Relaxed structures from a DFT study of Sn at the coincidence interface of Ru(0001) with two sheets of graphene

They can include metastable forms and reference structures, such as a clean host or a free molecule. Learned potentials proposed many of the starting structures, and made any amorphous part.

A periodic cell (C64Ru90Sn), relaxed in r2SCAN+rVV10 with the first 45 atoms held:
155
Lattice="9.4387 2.3355 0 -6.7419 7.0064 0 -5.3935 1.557 21.6788" pbc="T T T"
C 0.652 2.34 15.32
C -6.762 7.011 15.32
C -4.403 7.597 15.32
C -5.752 7.985 15.275
C -1.706 1.754 15.358
C -3.054 2.145 15.386
C -0.696 2.728 15.373
C 3.01 2.925 15.358
C 1.661 3.314 15.373
C -3.391 3.509 15.397
C 5.372 3.507 15.397
C -4.739 3.899 15.386
C 4.023 3.898 15.386
C -5.076 5.262 15.358
C 3.686 5.261 15.397
C -6.424 5.65 15.373
C -4.065 6.236 15.373
C -8.11 7.398 15.373
C -3.393 8.57 15.373
C -1.033 4.089 15.487
C -2.381 4.481 15.474
C 1.326 4.673 15.488
C 2.339 5.649 15.474
C -2.72 5.847 15.488
C 2.005 7.013 15.487
C -2.046 8.182 15.487
C 0.319 8.764 15.488
C -1.033 9.153 15.474
C -0.021 5.062 15.56
C -0.358 6.428 15.624
C -1.71 6.819 15.56
C 0.657 7.403 15.56
Ru -3.054 1.765 18.671
Ru -7.096 4.091 18.667
Ru -4.411 4.089 18.671
Ru -1.71 4.089 18.667
Ru 1.001 4.087 18.668
Ru 3.694 4.088 18.671
Ru -8.449 6.44 18.668
Ru -5.756 6.429 18.675
Ru -3.065 6.421 18.668
Ru -0.358 6.428 18.653
Ru -7.097 8.766 18.675
Ru -4.402 8.759 18.675
Ru -1.707 8.768 18.667
Ru -1.717 2.547 1.147
Ru 3.68 2.55 1.146
Ru 6.376 2.55 1.146
Ru -3.064 4.88 1.146
Ru 2.335 4.882 1.145
Ru -1.715 7.217 1.149
Ru 3.682 7.215 1.147
Ru -0.365 0.212 1.153
Ru 0.984 2.546 1.156
Ru -0.364 4.881 1.15
Ru 5.028 4.882 1.164
Ru -4.411 7.217 1.157
Ru 0.983 7.219 1.151
Ru 0.979 0.995 3.283
Ru -3.067 3.33 3.279
Ru -0.366 3.328 3.274
Ru 2.329 3.33 3.287
Ru 5.025 3.332 3.277
Ru 7.721 3.332 3.286
Ru -4.414 5.664 3.284
Ru -1.717 5.668 3.274
Ru 0.977 5.666 3.272
Ru 3.676 5.665 3.28
Ru -3.068 7.999 3.275
Ru -0.366 8.001 3.27
Ru 2.328 8.005 3.275
Ru -1.711 2.55 5.396
Ru 0.982 2.561 5.417
Ru 3.66 2.551 5.391
Ru 6.386 2.55 5.392
Ru -3.073 4.907 5.392
Ru -0.375 4.889 5.4
Ru 2.31 4.882 5.391
Ru 5.019 4.894 5.419
Ru -7.123 7.234 5.415
Ru -4.417 7.214 5.418
Ru -1.719 7.231 5.398
Ru 0.979 7.229 5.4
Ru 3.674 7.246 5.392
Ru -1.742 1.023 7.545
Ru -0.375 3.34 7.532
Ru 5.018 3.308 7.472
Ru -3.048 3.351 7.478
Ru -4.416 5.654 7.55
Ru -1.722 5.677 7.511
Ru 0.968 5.683 7.519
Ru 3.637 5.697 7.475
Ru -5.759 8.01 7.53
Ru -3.08 8.009 7.517
Ru -0.372 8.008 7.524
Ru 2.32 8.01 7.526
Ru 2.332 3.343 7.551
Ru -7.127 7.233 9.546
Ru -1.753 7.243 9.548
Ru 3.627 2.513 9.589
Ru -1.687 2.56 9.634
Ru 0.952 2.595 9.589
Ru -3.028 4.926 9.612
Ru -0.352 4.91 9.576
Ru 2.263 4.909 9.57
Ru -5.783 4.963 9.617
Ru -4.406 7.234 9.614
Ru 0.983 7.276 9.59
Ru -0.349 9.524 9.603
Sn 4.994 4.894 9.671
C 0.474 2.646 11.839
C -1.245 4.382 11.847
C -0.208 5.339 11.834
C -2.929 6.128 11.823
C -4.28 6.522 11.846
C -0.555 6.716 11.793
C -1.908 7.13 11.776
C -6.975 7.296 11.769
C -4.59 7.898 11.828
C -5.949 8.287 11.777
C -0.913 3.016 11.863
C -2.617 4.76 11.93
C -6.628 5.92 11.948
C -8.331 7.701 11.917
C 0.46 7.687 11.854
C 0.095 9.074 11.944
C -1.933 2.062 12.034
C -5.291 5.521 12.012
C 1.799 7.282 12.037
C -2.241 8.496 12.048
C 1.138 4.958 12.145
C -3.58 8.89 12.054
C 1.477 3.608 12.158
C -1.239 9.465 12.21
C 2.819 3.226 12.317
C -3.602 3.806 12.341
C 2.138 5.931 12.281
C -3.259 2.45 12.39
C -4.947 4.191 12.379
C 5.175 3.805 12.482
C 3.82 4.192 12.536
C 3.479 5.558 12.504
Ru -4.406 2.54 20.71
Ru -1.712 2.541 20.707
Ru -5.756 4.873 20.707
Ru -3.06 4.873 20.708
Ru -0.361 4.88 20.696
Ru 2.337 4.875 20.707
Ru -9.801 7.213 20.706
Ru -7.105 7.211 20.705
Ru -4.406 7.21 20.706
Ru -1.706 7.208 20.696
Ru 0.982 7.209 20.696
Ru -5.753 9.547 20.706
Ru -3.056 9.546 20.708

A periodic cell (C64Ru90Sn), relaxed in r2SCAN+rVV10 with the first 45 atoms held:
155
Lattice="9.4387 2.3355 0 -6.7419 7.0064 0 -5.3935 1.557 21.6788" pbc="T T T"
C 0.652 2.34 15.32
C -6.762 7.011 15.32
C -4.403 7.597 15.32
C -5.752 7.985 15.275
C -1.706 1.754 15.358
C -3.054 2.145 15.386
C -0.696 2.728 15.373
C 3.01 2.925 15.358
C 1.661 3.314 15.373
C -3.391 3.509 15.397
C 5.372 3.507 15.397
C -4.739 3.899 15.386
C 4.023 3.898 15.386
C -5.076 5.262 15.358
C 3.686 5.261 15.397
C -6.424 5.65 15.373
C -4.065 6.236 15.373
C -8.11 7.398 15.373
C -3.393 8.57 15.373
C -1.033 4.089 15.487
C -2.381 4.481 15.474
C 1.326 4.673 15.488
C 2.339 5.649 15.474
C -2.72 5.847 15.488
C 2.005 7.013 15.487
C -2.046 8.182 15.487
C 0.319 8.764 15.488
C -1.033 9.153 15.474
C -0.021 5.062 15.56
C -0.358 6.428 15.624
C -1.71 6.819 15.56
C 0.657 7.403 15.56
Ru -3.054 1.765 18.671
Ru -7.096 4.091 18.667
Ru -4.411 4.089 18.671
Ru -1.71 4.089 18.667
Ru 1.001 4.087 18.668
Ru 3.694 4.088 18.671
Ru -8.449 6.44 18.668
Ru -5.756 6.429 18.675
Ru -3.065 6.421 18.668
Ru -0.358 6.428 18.653
Ru -7.097 8.766 18.675
Ru -4.402 8.759 18.675
Ru -1.707 8.768 18.667
Ru -0.36 0.204 1.17
Ru -1.712 2.542 1.167
Ru 0.983 2.539 1.173
Ru 3.683 2.542 1.159
Ru 6.378 2.54 1.166
Ru -3.062 4.876 1.16
Ru -0.362 4.878 1.16
Ru 2.336 4.877 1.164
Ru 5.035 4.875 1.166
Ru -4.405 7.213 1.162
Ru -1.709 7.211 1.162
Ru 0.987 7.214 1.171
Ru 3.685 7.209 1.16
Ru 0.993 0.989 3.293
Ru -3.067 3.326 3.289
Ru -0.361 3.326 3.29
Ru 2.332 3.321 3.293
Ru 5.023 3.323 3.289
Ru 7.725 3.319 3.316
Ru -4.408 5.657 3.298
Ru -1.713 5.653 3.297
Ru 0.986 5.658 3.294
Ru 3.686 5.652 3.296
Ru -3.059 7.994 3.297
Ru -0.365 7.984 3.29
Ru 2.337 7.984 3.289
Ru 0.984 2.548 5.43
Ru 6.36 2.537 5.39
Ru -1.717 2.56 5.389
Ru 3.677 2.55 5.429
Ru -3.068 4.878 5.433
Ru -0.362 4.878 5.419
Ru 2.335 4.877 5.425
Ru 5.028 4.876 5.436
Ru -7.095 7.205 5.389
Ru -4.408 7.211 5.427
Ru -1.715 7.213 5.426
Ru 0.987 7.215 5.426
Ru 3.686 7.207 5.422
Ru 2.337 3.317 7.571
Ru 4.98 3.32 7.586
Ru -3.084 3.358 7.575
Ru -0.353 3.357 7.567
Ru 0.973 5.647 7.578
Ru -4.416 5.657 7.578
Ru -1.709 5.667 7.574
Ru 3.672 5.676 7.575
Ru 2.351 7.944 7.562
Ru -5.72 8.001 7.551
Ru -3.072 7.998 7.564
Ru -0.376 7.957 7.575
Sn -1.722 0.983 7.684
Ru 0.943 2.541 9.604
Ru -5.758 4.857 9.648
Ru -3.066 4.91 9.63
Ru -0.374 4.902 9.595
Ru 2.321 4.866 9.636
Ru 5.024 4.877 9.599
Ru -4.394 7.227 9.62
Ru -1.702 7.233 9.592
Ru 0.983 7.218 9.591
Ru 3.655 2.544 9.652
Ru -1.729 2.676 9.809
Ru -7.008 7.146 9.773
Ru -0.446 9.504 9.808
C -1.645 1.687 11.849
C -4.344 2.462 11.828
C -7.031 8.294 11.833
C 0.726 2.298 11.862
C 3.087 2.851 11.932
C -3.317 3.443 11.921
C 5.442 3.41 11.922
C -4.317 7.506 11.926
C -4.667 8.885 11.884
C -1.956 3.062 11.984
C 2.721 4.236 12.006
C -3.641 4.806 11.996
C -5.017 5.185 11.983
C 3.736 5.197 11.974
C -5.348 6.545 11.965
C -6.714 6.924 11.964
C -9.399 7.684 11.98
C -2.316 9.441 12.042
C -6.043 4.225 12.085
C 0.389 3.643 12.232
C -2.978 7.12 12.243
C -0.949 4.029 12.295
C 1.39 4.615 12.314
C -2.638 5.765 12.297
C -7.723 5.959 12.267
C -1.979 8.089 12.321
C 0.37 8.678 12.312
C 2.056 6.942 12.353
C -1.298 5.376 12.488
C 1.057 5.967 12.519
C -0.634 7.715 12.513
C -0.292 6.354 12.614
Ru -4.406 2.538 20.712
Ru -1.709 2.54 20.712
Ru -5.756 4.869 20.709
Ru -3.06 4.871 20.713
Ru -0.359 4.876 20.702
Ru 2.338 4.873 20.719
Ru -9.799 7.21 20.71
Ru -7.105 7.209 20.711
Ru -4.403 7.208 20.714
Ru -1.705 7.205 20.708
Ru 0.986 7.207 20.701
Ru -5.752 9.546 20.707
Ru -3.055 9.543 20.709

A slab (C64Ru90Sn), relaxed in r2SCAN+rVV10 with the first 45 atoms held:
155
Lattice="9.4387 2.3355 0 -6.7419 7.0064 0 0 0 32.23" pbc="T T F"
C 0.99 0.979 9.718
C 2.339 0.591 9.763
C 3.349 1.564 9.815
C 0.652 2.34 9.763
C 9.419 2.34 9.763
C -0.696 2.728 9.815
C 8.071 2.727 9.815
C 3.01 2.925 9.8
C 1.661 3.314 9.815
C 5.372 3.507 9.839
C 4.023 3.898 9.829
C 7.733 4.089 9.8
C 6.385 4.48 9.829
C 3.686 5.261 9.839
C 6.048 5.844 9.839
C -4.065 6.236 9.815
C 4.7 6.234 9.829
C 4.363 7.597 9.8
C 3.015 7.985 9.815
C 4.696 1.176 9.93
C 7.061 1.758 9.931
C 5.709 2.147 9.916
C -1.033 4.089 9.93
C -2.381 4.481 9.916
C 1.326 4.673 9.931
C 2.339 5.649 9.916
C -2.72 5.847 9.931
C 2.005 7.013 9.93
C -0.021 5.062 10.002
C -1.71 6.819 10.002
C 0.657 7.403 10.002
C -0.358 6.428 10.066
Ru -0.355 1.76 13.117
Ru 2.34 1.753 13.117
Ru 5.035 1.762 13.11
Ru -1.71 4.089 13.11
Ru 1.001 4.087 13.111
Ru 3.694 4.088 13.114
Ru 6.385 4.1 13.114
Ru -5.756 6.429 13.117
Ru -3.065 6.421 13.111
Ru -0.358 6.428 13.096
Ru 2.343 6.426 13.11
Ru 5.028 6.424 13.114
Ru 0.99 8.775 13.111
C 2.32 0.604 6.477
C 4.68 1.188 6.506
C -0.376 1.383 6.476
C 7.04 1.772 6.506
C 1.983 1.967 6.476
C 0.635 2.356 6.478
C 9.399 2.356 6.477
C 4.343 2.551 6.496
C 2.995 2.94 6.487
C -2.062 3.134 6.497
C 6.703 3.134 6.496
C 5.354 3.523 6.497
C 0.298 3.718 6.499
C -1.05 4.107 6.508
C 7.714 4.107 6.487
C 2.657 4.302 6.497
C 1.309 4.691 6.508
C -3.747 4.886 6.496
C 5.017 4.886 6.494
C 3.669 5.275 6.497
C -1.388 5.47 6.52
C -2.736 5.859 6.507
C 6.028 5.859 6.497
C 0.972 6.054 6.52
C -0.376 6.443 6.527
C -5.433 6.638 6.476
C 3.332 6.638 6.496
C 1.983 7.027 6.507
C -3.073 7.221 6.497
C 4.343 7.611 6.487
C -0.714 7.805 6.519
C 1.646 8.389 6.497
Ru -1.707 2.538 15.159
Ru 0.992 2.535 15.157
Ru 3.691 2.535 15.16
Ru 6.383 2.537 15.159
Ru 9.081 2.534 15.152
Ru -3.056 4.869 15.158
Ru -0.357 4.872 15.15
Ru 2.34 4.869 15.158
Ru 5.036 4.87 15.165
Ru -4.405 7.202 15.151
Ru -1.704 7.205 15.152
Ru 0.99 7.206 15.152
Ru 3.686 7.207 15.154
Ru -0.357 1.756 17.285
Ru 2.337 1.755 17.285
Ru 5.037 1.753 17.285
Ru -1.706 4.093 17.289
Ru 0.989 4.092 17.288
Ru 3.684 4.09 17.288
Ru 6.384 4.093 17.287
Ru -5.753 6.427 17.306
Ru -3.055 6.426 17.283
Ru -0.358 6.426 17.285
Ru 2.336 6.428 17.284
Ru 5.035 6.429 17.287
Ru 0.99 8.76 17.284
Ru -1.707 2.536 19.419
Ru 0.99 2.533 19.432
Ru 3.687 2.535 19.42
Ru 6.382 2.534 19.419
Ru 9.081 2.532 19.42
Ru -3.056 4.869 19.433
Ru -0.359 4.869 19.423
Ru 2.337 4.868 19.419
Ru 5.035 4.868 19.42
Ru -4.405 7.204 19.42
Ru -1.706 7.204 19.419
Ru 0.989 7.205 19.433
Ru 3.686 7.206 19.421
Ru -0.359 1.756 21.554
Ru 2.337 1.755 21.554
Ru 5.034 1.755 21.555
Ru -1.714 4.093 21.562
Ru 0.992 4.085 21.562
Ru 3.686 4.092 21.556
Ru 6.384 4.091 21.555
Ru -5.752 6.427 21.575
Ru -3.056 6.427 21.554
Ru -0.355 6.432 21.562
Ru 2.338 6.427 21.554
Ru 5.034 6.428 21.554
Ru 0.99 8.763 21.554
Ru -1.706 2.537 23.684
Ru 0.987 2.533 23.696
Ru 3.69 2.533 23.683
Ru 6.384 2.538 23.684
Ru 9.086 2.531 23.663
Ru -3.056 4.873 23.696
Ru -0.359 4.871 23.679
Ru 2.337 4.87 23.684
Ru 5.031 4.869 23.684
Ru -4.41 7.203 23.662
Ru -1.705 7.204 23.685
Ru 0.993 7.205 23.696
Ru 3.687 7.213 23.663
Ru 5.069 1.747 25.725
Ru -0.392 1.811 25.749
Ru 2.365 1.816 25.748
Ru -1.7 4.072 25.735
Ru 1.004 4.109 25.735
Ru 3.661 4.068 25.725
Ru 6.375 4.127 25.726
Ru -0.38 6.432 25.736
Ru 2.307 6.372 25.749
Ru 5.073 6.376 25.749
Ru 0.924 8.758 25.75
Ru -2.991 6.429 25.75
Sn -5.752 6.427 26.217

A slab (C64Ru91Sn), relaxed in r2SCAN+rVV10 with the first 45 atoms held:
156
Lattice="9.4387 2.3355 0 -6.7419 7.0064 0 0 0 32.23" pbc="T T F"
C 0.99 0.979 9.718
C 2.339 0.591 9.763
C 3.349 1.564 9.815
C 0.652 2.34 9.763
C 9.419 2.34 9.763
C -0.696 2.728 9.815
C 8.071 2.727 9.815
C 3.01 2.925 9.8
C 1.661 3.314 9.815
C 5.372 3.507 9.839
C 4.023 3.898 9.829
C 7.733 4.089 9.8
C 6.385 4.48 9.829
C 3.686 5.261 9.839
C 6.048 5.844 9.839
C -4.065 6.236 9.815
C 4.7 6.234 9.829
C 4.363 7.597 9.8
C 3.015 7.985 9.815
C 4.696 1.176 9.93
C 7.061 1.758 9.931
C 5.709 2.147 9.916
C -1.033 4.089 9.93
C -2.381 4.481 9.916
C 1.326 4.673 9.931
C 2.339 5.649 9.916
C -2.72 5.847 9.931
C 2.005 7.013 9.93
C -0.021 5.062 10.002
C -1.71 6.819 10.002
C 0.657 7.403 10.002
C -0.358 6.428 10.066
Ru -0.355 1.76 13.117
Ru 2.34 1.753 13.117
Ru 5.035 1.762 13.11
Ru -1.71 4.089 13.11
Ru 1.001 4.087 13.111
Ru 3.694 4.088 13.114
Ru 6.385 4.1 13.114
Ru -5.756 6.429 13.117
Ru -3.065 6.421 13.111
Ru -0.358 6.428 13.096
Ru 2.343 6.426 13.11
Ru 5.028 6.424 13.114
Ru 0.99 8.775 13.111
C -0.437 1.281 6.475
C 1.923 1.865 6.473
C 0.574 2.254 6.475
C 4.282 2.449 6.495
C 2.934 2.838 6.485
C -2.122 3.033 6.492
C 6.642 3.033 6.496
C 5.293 3.422 6.496
C 0.237 3.617 6.494
C -1.111 4.006 6.503
C 7.653 4.006 6.486
C 2.597 4.201 6.495
C 1.248 4.59 6.505
C -3.808 4.785 6.492
C 4.956 4.784 6.492
C 3.608 5.174 6.496
C -1.448 5.368 6.516
C -2.797 5.758 6.503
C 5.968 5.757 6.494
C 0.911 5.952 6.519
C -0.437 6.341 6.525
C -5.494 6.536 6.475
C 3.271 6.536 6.496
C 1.923 6.925 6.507
C -3.134 7.12 6.495
C -4.482 7.509 6.475
C 4.282 7.509 6.486
C -0.774 7.704 6.519
C -2.123 8.093 6.505
C 1.586 8.288 6.499
C 0.237 8.677 6.508
C 2.597 9.261 6.477
Ru -1.706 2.537 15.158
Ru 0.993 2.536 15.156
Ru 3.69 2.534 15.158
Ru 6.384 2.536 15.154
Ru 9.079 2.536 15.156
Ru -3.055 4.869 15.156
Ru -0.357 4.872 15.151
Ru 2.341 4.87 15.157
Ru 5.036 4.87 15.163
Ru -4.402 7.203 15.156
Ru -1.704 7.205 15.151
Ru 0.989 7.205 15.151
Ru 3.686 7.204 15.159
Ru -0.359 1.756 17.287
Ru 2.339 1.755 17.288
Ru 5.036 1.754 17.29
Ru -1.707 4.093 17.287
Ru 0.989 4.093 17.286
Ru 3.687 4.09 17.289
Ru 6.384 4.091 17.293
Ru -5.753 6.426 17.288
Ru -3.054 6.428 17.286
Ru -0.358 6.428 17.283
Ru 2.337 6.428 17.287
Ru 5.036 6.427 17.29
Ru 0.989 8.761 17.29
Ru -1.706 2.533 19.423
Ru 0.989 2.533 19.42
Ru 3.687 2.535 19.423
Ru 6.384 2.533 19.424
Ru 9.08 2.536 19.423
Ru -3.056 4.869 19.42
Ru -0.359 4.871 19.42
Ru 2.34 4.869 19.42
Ru 5.033 4.868 19.424
Ru -4.403 7.204 19.419
Ru -1.705 7.203 19.423
Ru 0.988 7.204 19.423
Ru 3.686 7.205 19.419
Ru -0.358 1.757 21.556
Ru 2.336 1.756 21.557
Ru 5.039 1.757 21.564
Ru -1.706 4.094 21.558
Ru 0.99 4.092 21.553
Ru 3.686 4.092 21.556
Ru 6.383 4.088 21.564
Ru -5.751 6.426 21.559
Ru -3.057 6.426 21.56
Ru -0.358 6.426 21.556
Ru 2.339 6.425 21.558
Ru 5.035 6.429 21.56
Ru 0.987 8.765 21.563
Ru -1.701 2.539 23.681
Ru 0.991 2.539 23.695
Ru 3.682 2.537 23.681
Ru 6.384 2.534 23.698
Ru 9.082 2.54 23.683
Ru -3.056 4.869 23.689
Ru -0.354 4.867 23.695
Ru 2.335 4.869 23.695
Ru 5.031 4.869 23.683
Ru -4.401 7.205 23.689
Ru -1.702 7.202 23.683
Ru 0.991 7.2 23.682
Ru 3.687 7.208 23.689
Ru -0.36 1.759 25.736
Ru 2.342 1.75 25.735
Ru -1.714 4.094 25.735
Ru 0.99 4.093 25.736
Ru 3.685 4.09 25.736
Ru -5.761 6.436 25.733
Ru -3.043 6.432 25.733
Ru -0.356 6.427 25.736
Ru 2.344 6.435 25.735
Ru 5.033 6.416 25.733
Ru 4.965 1.72 25.755
Ru 6.386 4.172 25.755
Ru 1.058 8.723 25.756
Sn 6.383 2.535 27.889

A slab (C64Ru91Sn), relaxed in r2SCAN+rVV10 with the first 45 atoms held:
156
Lattice="9.4387 2.3355 0 -6.7419 7.0064 0 0 0 32.23" pbc="T T F"
C 0.99 0.979 9.718
C 2.339 0.591 9.763
C 3.349 1.564 9.815
C 0.652 2.34 9.763
C 9.419 2.34 9.763
C -0.696 2.728 9.815
C 8.071 2.727 9.815
C 3.01 2.925 9.8
C 1.661 3.314 9.815
C 5.372 3.507 9.839
C 4.023 3.898 9.829
C 7.733 4.089 9.8
C 6.385 4.48 9.829
C 3.686 5.261 9.839
C 6.048 5.844 9.839
C -4.065 6.236 9.815
C 4.7 6.234 9.829
C 4.363 7.597 9.8
C 3.015 7.985 9.815
C 4.696 1.176 9.93
C 7.061 1.758 9.931
C 5.709 2.147 9.916
C -1.033 4.089 9.93
C -2.381 4.481 9.916
C 1.326 4.673 9.931
C 2.339 5.649 9.916
C -2.72 5.847 9.931
C 2.005 7.013 9.93
C -0.021 5.062 10.002
C -1.71 6.819 10.002
C 0.657 7.403 10.002
C -0.358 6.428 10.066
Ru -0.355 1.76 13.117
Ru 2.34 1.753 13.117
Ru 5.035 1.762 13.11
Ru -1.71 4.089 13.11
Ru 1.001 4.087 13.111
Ru 3.694 4.088 13.114
Ru 6.385 4.1 13.114
Ru -5.756 6.429 13.117
Ru -3.065 6.421 13.111
Ru -0.358 6.428 13.096
Ru 2.343 6.426 13.11
Ru 5.028 6.424 13.114
Ru 0.99 8.775 13.111
Sn -5.235 6.013 3.938
C -5.056 5.276 6.408
C -5.397 6.654 6.399
C -0.014 0.032 6.455
C 2.368 0.621 6.456
C -0.342 1.394 6.485
C -1.689 1.78 6.513
C 2.023 1.979 6.486
C 0.673 2.365 6.488
C 4.381 2.561 6.527
C 3.034 2.949 6.514
C -2.022 3.144 6.524
C 6.74 3.144 6.526
C -3.369 3.531 6.506
C 5.392 3.534 6.52
C 0.336 3.725 6.526
C -1.012 4.115 6.543
C 2.693 4.31 6.523
C 1.347 4.698 6.542
C -3.698 4.892 6.476
C 5.055 4.894 6.5
C 3.705 5.281 6.505
C -2.692 5.867 6.54
C 3.361 6.638 6.475
C 2.016 7.032 6.539
C -3.029 7.233 6.529
C 1.678 8.398 6.528
C 4.718 1.198 6.557
C 7.077 1.782 6.556
C -1.349 5.477 6.573
C 1.01 6.061 6.572
C -0.339 6.453 6.59
C -0.675 7.813 6.581
Ru -1.706 2.537 15.158
Ru 0.993 2.536 15.156
Ru 3.69 2.534 15.158
Ru 6.384 2.536 15.157
Ru 9.079 2.535 15.156
Ru -3.055 4.869 15.157
Ru -0.357 4.872 15.151
Ru 2.341 4.87 15.157
Ru 5.036 4.87 15.163
Ru -4.402 7.204 15.156
Ru -1.704 7.204 15.151
Ru 0.989 7.205 15.151
Ru 3.686 7.204 15.158
Ru -0.358 1.757 17.289
Ru 2.339 1.756 17.288
Ru 5.036 1.754 17.287
Ru -1.706 4.093 17.287
Ru 0.989 4.093 17.287
Ru 3.686 4.091 17.29
Ru 6.384 4.091 17.29
Ru -5.752 6.427 17.289
Ru -3.054 6.427 17.287
Ru -0.358 6.427 17.284
Ru 2.337 6.427 17.287
Ru 5.035 6.428 17.29
Ru 0.989 8.761 17.287
Ru -1.707 2.534 19.422
Ru 0.99 2.534 19.421
Ru 3.687 2.533 19.422
Ru 6.384 2.533 19.422
Ru 9.08 2.533 19.421
Ru -3.055 4.869 19.422
Ru -0.358 4.869 19.422
Ru 2.338 4.869 19.422
Ru 5.035 4.869 19.423
Ru -4.403 7.204 19.421
Ru -1.706 7.204 19.422
Ru 0.99 7.204 19.422
Ru 3.686 7.204 19.422
Ru -0.358 1.756 21.559
Ru 2.338 1.756 21.559
Ru 5.035 1.756 21.559
Ru -1.706 4.092 21.559
Ru 0.99 4.092 21.559
Ru 3.687 4.091 21.559
Ru 6.384 4.092 21.559
Ru -5.752 6.427 21.559
Ru -3.055 6.427 21.559
Ru -0.358 6.427 21.559
Ru 2.338 6.427 21.559
Ru 5.035 6.427 21.559
Ru 0.99 8.763 21.559
Ru -1.705 2.535 23.689
Ru 0.991 2.535 23.689
Ru 3.688 2.535 23.689
Ru 6.385 2.535 23.689
Ru 9.081 2.535 23.689
Ru -3.054 4.87 23.689
Ru -0.357 4.87 23.689
Ru 2.34 4.87 23.689
Ru 5.036 4.87 23.689
Ru -4.402 7.206 23.689
Ru -1.705 7.205 23.69
Ru 0.991 7.206 23.69
Ru 3.688 7.206 23.689
Ru -0.358 1.758 25.734
Ru 2.339 1.757 25.734
Ru 5.036 1.757 25.734
Ru -1.706 4.093 25.734
Ru 0.991 4.093 25.734
Ru 3.688 4.093 25.734
Ru 6.384 4.093 25.734
Ru -5.751 6.428 25.734
Ru -3.054 6.428 25.734
Ru -0.358 6.428 25.734
Ru 2.339 6.428 25.734
Ru 5.036 6.428 25.734
Ru 0.991 8.764 25.734

A slab (C64Ru91Sn), relaxed in r2SCAN+rVV10 with the first 45 atoms held:
156
Lattice="9.4387 2.3355 0 -6.7419 7.0064 0 0 0 32.23" pbc="T T F"
C 0.99 0.979 9.718
C 2.339 0.591 9.763
C 3.349 1.564 9.815
C 0.652 2.34 9.763
C 9.419 2.34 9.763
C -0.696 2.728 9.815
C 8.071 2.727 9.815
C 3.01 2.925 9.8
C 1.661 3.314 9.815
C 5.372 3.507 9.839
C 4.023 3.898 9.829
C 7.733 4.089 9.8
C 6.385 4.48 9.829
C 3.686 5.261 9.839
C 6.048 5.844 9.839
C -4.065 6.236 9.815
C 4.7 6.234 9.829
C 4.363 7.597 9.8
C 3.015 7.985 9.815
C 4.696 1.176 9.93
C 7.061 1.758 9.931
C 5.709 2.147 9.916
C -1.033 4.089 9.93
C -2.381 4.481 9.916
C 1.326 4.673 9.931
C 2.339 5.649 9.916
C -2.72 5.847 9.931
C 2.005 7.013 9.93
C -0.021 5.062 10.002
C -1.71 6.819 10.002
C 0.657 7.403 10.002
C -0.358 6.428 10.066
Ru -0.355 1.76 13.117
Ru 2.34 1.753 13.117
Ru 5.035 1.762 13.11
Ru -1.71 4.089 13.11
Ru 1.001 4.087 13.111
Ru 3.694 4.088 13.114
Ru 6.385 4.1 13.114
Ru -5.756 6.429 13.117
Ru -3.065 6.421 13.111
Ru -0.358 6.428 13.096
Ru 2.343 6.426 13.11
Ru 5.028 6.424 13.114
Ru 0.99 8.775 13.111
Sn -1.206 4.874 3.948
C -1.032 4.132 6.414
C -1.372 5.509 6.427
C -0.023 0.054 6.493
C 2.335 0.635 6.494
C 4.696 1.22 6.508
C -0.36 1.414 6.474
C -1.71 1.8 6.488
C 7.058 1.804 6.527
C 2.002 1.998 6.495
C 0.655 2.385 6.476
C 4.36 2.58 6.516
C 3.012 2.97 6.514
C -2.054 3.158 6.465
C 6.718 3.165 6.516
C -3.399 3.552 6.519
C 5.371 3.553 6.524
C 0.326 3.747 6.466
C 2.675 4.332 6.54
C 1.332 4.722 6.53
C -3.737 4.917 6.515
C 5.033 4.916 6.538
C -5.08 5.308 6.527
C -2.731 5.894 6.471
C 0.995 6.088 6.544
C -0.351 6.482 6.495
C -5.417 6.67 6.498
C 3.349 6.668 6.549
C -3.06 7.255 6.496
C -0.695 7.84 6.522
C 1.663 8.422 6.522
C 3.685 5.308 6.552
C 2.001 7.06 6.55
Ru -1.706 2.537 15.158
Ru 0.993 2.536 15.156
Ru 3.69 2.534 15.158
Ru 6.384 2.536 15.157
Ru 9.079 2.535 15.156
Ru -3.055 4.869 15.157
Ru -0.357 4.872 15.151
Ru 2.341 4.87 15.157
Ru 5.036 4.87 15.163
Ru -4.402 7.204 15.156
Ru -1.704 7.204 15.151
Ru 0.989 7.205 15.151
Ru 3.686 7.204 15.159
Ru -0.358 1.757 17.288
Ru 2.339 1.756 17.288
Ru 5.036 1.754 17.287
Ru -1.706 4.093 17.287
Ru 0.989 4.093 17.287
Ru 3.686 4.091 17.29
Ru 6.384 4.091 17.29
Ru -5.752 6.427 17.289
Ru -3.054 6.427 17.287
Ru -0.358 6.427 17.284
Ru 2.337 6.427 17.287
Ru 5.035 6.427 17.29
Ru 0.989 8.761 17.287
Ru -1.707 2.534 19.422
Ru 0.99 2.534 19.421
Ru 3.687 2.533 19.422
Ru 6.384 2.533 19.422
Ru 9.08 2.533 19.421
Ru -3.055 4.869 19.422
Ru -0.358 4.869 19.422
Ru 2.338 4.869 19.422
Ru 5.035 4.869 19.423
Ru -4.403 7.204 19.421
Ru -1.706 7.204 19.422
Ru 0.99 7.204 19.422
Ru 3.686 7.204 19.422
Ru -0.358 1.756 21.558
Ru 2.338 1.756 21.558
Ru 5.035 1.756 21.559
Ru -1.706 4.092 21.559
Ru 0.99 4.091 21.559
Ru 3.687 4.091 21.559
Ru 6.384 4.092 21.559
Ru -5.752 6.427 21.558
Ru -3.055 6.427 21.559
Ru -0.358 6.427 21.558
Ru 2.338 6.427 21.559
Ru 5.035 6.427 21.559
Ru 0.99 8.763 21.559
Ru -1.705 2.535 23.689
Ru 0.991 2.535 23.689
Ru 3.688 2.535 23.689
Ru 6.385 2.534 23.689
Ru 9.082 2.535 23.689
Ru -3.054 4.87 23.689
Ru -0.357 4.87 23.689
Ru 2.34 4.87 23.689
Ru 5.036 4.87 23.689
Ru -4.402 7.205 23.689
Ru -1.705 7.205 23.689
Ru 0.991 7.205 23.689
Ru 3.688 7.206 23.689
Ru -0.358 1.757 25.733
Ru 2.339 1.757 25.733
Ru 5.036 1.757 25.733
Ru -1.706 4.093 25.733
Ru 0.991 4.093 25.733
Ru 3.688 4.093 25.733
Ru 6.384 4.093 25.733
Ru -5.751 6.428 25.733
Ru -3.054 6.428 25.733
Ru -0.358 6.428 25.733
Ru 2.339 6.428 25.733
Ru 5.036 6.428 25.733
Ru 0.991 8.764 25.733
